Calculated properties

Formula & Symmetry & Method & Result \\
\hline
TmMoO4Br(001) & No. 12 & the study of adsorption in HSE06+D4 (starting from r2SCAN's structures) & energy of adsorption of CO from the D4-corrected HSE06 hybrid functional -0.54 eV; energy of adsorption of H2O from the D4-corrected HSE06 hybrid functional -1.01 eV; HSE06+D4 adsorption energy difference (CO minus H2O) 0.47 eV \\
RbK2Rh9In3Sn8 & No. 187 & r2SCAN+rVV10 & average surface energy of the equilibrium crystal shape 0.34 J/m²; area fraction of the dominant facet family in the Wulff shape 77 %; elongation of the equilibrium morphology 1 \\
NaInSiO3 & No. 9 & r2SCAN & magnetic moment per atom 0.00 μ_B/atom \\
Ti5PbC4 & P63/mmc & r2SCAN & calculated electronic band gap 0.00 eV \\